{"compound": "tetragonal ordered CuGa0.5Al0.5S2", "space_group": "#121", "method": "r2SCAN, from the elastic constants", "compressional wave speed in the polycrystal [km s⁻¹]": 5.93, "transverse elastic wave velocity v_t of the polycrystalline material [km s⁻¹]": 3.11, "elastic Debye temperature [K]": 388}
{"compound": "orthorhombic Al2MnO5", "space_group": "#63", "method": "r2SCAN, from the elastic constants", "compressional wave speed in the polycrystal [km s⁻¹]": 9.61, "transverse elastic wave velocity v_t of the polycrystalline material [km s⁻¹]": 5.48, "elastic Debye temperature [K]": 847}
{"compound": "cubic CsPaSe3", "space_group": "#221", "method": "r2SCAN, from the elastic constants", "compressional wave speed in the polycrystal [km s⁻¹]": 4.03, "transverse elastic wave velocity v_t of the polycrystalline material [km s⁻¹]": 2.23, "elastic Debye temperature [K]": 223}